Computed values

Task: estimate the transition-state theory on rev-vdW-DF2//r2SCAN+rVV10 result for the reaction O-H* + SiH4 → O-SiH3* + H2 on a-HfO2 (6.7 OH/nm²) (cell footprint 1.19 nm², gas pressure set to 10 Pa) (remark: not checked against measurements; one patch of a glass that a learned potential made).
Answer: log10 k in s⁻¹ for the product desorption step at 250 °C 12.9

Task: estimate the transition-state theory on r2SCAN+rVV10 result for the reaction [C4H9O3P]H* + Ru(EtCp)2 → [C4H9O3P]Ru(EtCp)* + EtCpH (Ru(EtCp)2 = bis(ethylcyclopentadienyl)ruthenium) at a full inhibitor layer of butylphosphonic acid (bound by BuPO3H2 + OH* → PC4H10O3* + H2O; 0.7 per nm²) on model SiOCH: methylated a-SiO2, 2.8 Si-CH3 nm⁻², 1.4 OH nm⁻² (cell footprint 1.45 nm², gas pressure set to 10 Pa) (remark: not checked against measurements; one patch of a glass that a learned potential made; the slab may have a lower form; with estimated vibrations).
Answer: log10 k in s⁻¹ for the product desorption step at 250 °C 7.1 and decadic logarithm of the reaction probability per incident molecule at 250 °C -16.2

Task: estimate the transition-state theory on r2SCAN+rVV10 result for the reaction N-H* + MoCl5 → N-MoCl4* + HCl at a full inhibitor layer of methanesulfonic acid (bound by MeSO3H + NH2* → CH3SO3* + NH3; 3.4 per nm²), less one molecule per cell, on amorphous Si3N4 film surface with NH2 and NH site densities of 4.3 and 4.3 nm⁻², respectively (cell footprint 1.16 nm², gas pressure set to 10 Pa) (remark: not checked against measurements; its edge-sharing tetrahedra may be unusually reactive; one patch of a glass that a learned potential made; the slab has a lower form; with estimated vibrations).
Answer: log10 k in s⁻¹ for the product desorption step at 400 °C 8.4 and decadic logarithm of the reaction probability per incident molecule at 400 °C -4.6

Task: estimate the transition-state theory on r2SCAN+rVV10 result for the reaction C2F3O2* + H2 → CF3COOH + H* at a full inhibitor layer of CF3COOH (bound by CF3COOH + OH* → C2O2F3* + H2O; 3.6 per nm²) on a-Al2O3 (7.2 OH/nm²) (cell footprint 1.11 nm², gas pressure set to 10 Pa) (remark: this method missed its lab check on layers' densities and losses; one patch of a glass that a learned potential made; the slab has a lower form).
Answer: log10 k in s⁻¹ for the product desorption step at 250 °C 8.9 and decadic logarithm of the reaction probability per incident molecule at 250 °C -20.6

Task: estimate the transition-state theory on r2SCAN+rVV10 result for the reaction [CH3O3S]* + Ru(tmm)(CO)3 → [CH3O3S]Ru(tmm)(CO)2* + CO (Ru(tmm)(CO)3 = tricarbonyl(trimethylenemethane)ruthenium) at a full inhibitor layer of methanesulfonic acid (bound by MeSO3H → CH3SO3* + ½ H2; 5.7 per nm²), less one molecule per cell, on pristine Ru(0001) (cell footprint 1.57 nm², gas pressure set to 10 Pa) (remark: not checked against measurements; with estimated vibrations).
Answer: log10 k in s⁻¹ for the product desorption step at 250 °C 10.4 and decadic logarithm of the reaction probability per incident molecule at 250 °C -14.0

Task: estimate the transition-state theory on ωB97M-V//r2SCAN+rVV10 result for the reaction Si-H* + SiMe3(NMe2) → Si-SiMe3* + HNMe2 (SiMe3(NMe2) = (dimethylamino)trimethylsilane) on Si(110), with one H on each top Si atom (1.25 nm² cell, gas at 10 Pa) (remark: not checked against measurements).
Answer: log10 k in s⁻¹ for the product desorption step at 250 °C 12.9

Task: estimate the transition-state theory on r2SCAN+rVV10 result for the reaction C2H5O* → C2H4 + O* + H* at a full inhibitor layer of ethanol (bound by EtOH + OH* → C2H5O* + H2O; 4.7 per nm²) on a-Ta2O5 (4.7 OH/nm²) (1.27 nm² supercell) (remark: this method missed its lab check on layers' densities and losses; one patch of a glass that a learned potential made; the slab has a lower form).
Answer: log10 k in s⁻¹ for the product desorption step at 250 °C 12.3

Q: What does transition-state theory on r2SCAN+rVV10 give for the reaction O-H* + Hf(NMe2)4 → O-Hf(NMe2)3* + HNMe2 (Hf(NMe2)4 = tetrakis(dimethylamido)hafnium) at a full inhibitor layer of ethanol (bound by EtOH + OH* → C2H5O* + H2O; 4.5 per nm²), less one molecule per cell, on hydroxylated m-ZrO2(-111) surface (4.5 bridging OH/nm²) (cell footprint 1.33 nm², gas pressure set to 10 Pa) (remark: not checked against measurements; with estimated vibrations)?
A: The log10 k in s⁻¹ for the product desorption step at 250 °C is 12.9 and the decadic logarithm of the reaction probability per incident molecule at 250 °C is -0.2.